First-principles data

Compound  Space group  Method  Result
BaPt2Ga4  Immm, orthorhombic  r2SCAN meta-GGA  electrons per atom (filled shells, Ba 5p) 5.9; band centre from the Fermi level (filled shells, Ba 5p) -13.21 eV; electrons per atom (filled shells, Pt 5d) 9.0; band centre from the Fermi level (filled shells, Pt 5d) -3.32 eV; electrons per atom (filled shells, Ga 4s) 1.2; band centre from the Fermi level (filled shells, Ga 4s) -6.49 eV
Y2Pt6Si  C2/m, monoclinic  r2SCAN meta-GGA  plasma frequency 3.70 eV; rms Fermi velocity 5.27 ×10⁵ m/s; resistivity times mean free path 20.3 ×10⁻¹⁶ Ω m²; lowest plasma frequency 3.43 eV; highest plasma frequency 4.10 eV; resistivity times mean free path along best axis 16.6 ×10⁻¹⁶ Ω m²